PBE gives CaPbHf$_{2}$O$_{6}$ (P4/mmm) (remark: doubtful: it includes the strain energy of another functional's geometry) a ΔH$_{f}$ of -2.95 eV/atom.